Simulation summary

According to PET-OMat-S (machine-learned potential), the (100) surface of CuAl2AsSe2 in I-4m2 (5.9 Å film) has a surface energy of 0.56 J/m².